- NiFe in Pm-3m: MACE-MPA-0 (machine-learned potential) (remark: without LO-TO splitting) ω_max(Γ) 199 1/cm
- AuPb in P63/mmc: hybrid DFT (HSE06) (remark: without LO-TO splitting) ω_max(Γ) 142 1/cm
- Fe2Rh5Si in Pbam: MACE-MPA-0 (machine-learned potential) (remark: without LO-TO splitting) ω_max(Γ) 341 1/cm
- Sn5AuSc in P4/mmm: PET-OMAD-S (machine-learned potential) (remark: without LO-TO splitting) ω_max(Γ) 162 1/cm
- Co4LaCaGe4 in P4/mmm: DFT (r2SCAN) (remark: without LO-TO splitting) ω_max(Γ) 296 1/cm
- CuAg2La2 in C2/m: PET-MAD-S 1.6 (machine-learned potential) (remark: without LO-TO splitting) ω_max(Γ) 169 1/cm
- PdPt6Fe in Pmm2: EAM (force field) (remark: without LO-TO splitting) ω_max(Γ) 220 1/cm
- Ti3NiRh2 in P4/mmm: PET-OMat-S (machine-learned potential) (remark: without LO-TO splitting) ω_max(Γ) 258 1/cm
- Mn3CP in Cmcm: SevenNet-l3i5 (machine-learned potential) (remark: doubtful: it relaxed to a cell whose proportions differ from the given one's by over 8%; without LO-TO splitting) ω_max(Γ) 733 1/cm
- C2P2O6S2 in C2/c, at 6 GPa: HSE06+D3(BJ) (remark: without LO-TO splitting) ω_max(Γ) 1667 1/cm
- B4NP2As in Pm: PET-OMAD-S (machine-learned potential) (remark: without LO-TO splitting) ω_max(Γ) 905 1/cm
- ZrBaN2 in R-3m: DFT (PBEsol) (remark: without LO-TO splitting) ω_max(Γ) 561 1/cm
- W2HfS5Te in Cm: PET-MAD-S 1.6+D3(BJ) (machine-learned potential) (remark: without LO-TO splitting) ω_max(Γ) 408 1/cm
- Co6FeV in P-6m2: DFT (r2SCAN) (remark: doubtful: the run may have ended in a false, metastable or unconverged electronic or spin state; without LO-TO splitting) ω_max(Γ) 288 1/cm
- HgAg2SiS3Se in Cm: DFT (r2SCAN) (remark: without LO-TO splitting) ω_max(Γ) 502 1/cm
- PtRuCa2O6 in C2/m: PET-OMat-S (machine-learned potential) (remark: without LO-TO splitting) ω_max(Γ) 602 1/cm
- Fe7Co in Fm-3m: EAM (force field) (remark: without LO-TO splitting) ω_max(Γ) 278 1/cm
- AlRu3U2 in P6_3/mmc: DFT (PBEsol) (remark: without LO-TO splitting) ω_max(Γ) 443 1/cm
- AlNiTi6 in Pm-3: PET-OMat-S (machine-learned potential) (remark: without LO-TO splitting) ω_max(Γ) 311 1/cm
- GaMoZr4 in P4/mcc: DFT (PBEsol) (remark: without LO-TO splitting) ω_max(Γ) 226 1/cm
- C3H5Sb3O8 in Cmc2_1: rVV10 (remark: without LO-TO splitting) ω_max(Γ) 3052 1/cm
- GaNiPtCu in P4/nmm: hybrid DFT (HSE06) (remark: without LO-TO splitting) ω_max(Γ) 237 1/cm
- Ir4FeLa2Si3 in P-4m2: DFT (PBEsol) (remark: not the ground state; without LO-TO splitting) ω_max(Γ) 429 1/cm
- C20H28I2O4 in P2_1/c: r2SCAN+D3(BJ) (remark: without LO-TO splitting) ω_max(Γ) 3197 1/cm